Computed values

Within DFT (r2SCAN), substitutional N at the O site in low-density amorphous InGaZnO$_{4}$ (ρ = 4.75 g/cm³) (charge +1, as N bonded to an O, with O bonded to Zn at 1.97 Å, Zn at 2.10 Å, and N bonded to Zn at 2.02 Å, In at 2.14 Å, In at 2.19 Å) (remark: a learned potential made the glass) is found to have a d_O-N of 1.522 Å, a highest defect-mode frequency in the harmonic, fixed-host approximation of 766 1/cm, a Bader charge on that O atom of -0.90 e and a Bader charge on that N atom of -0.84 e.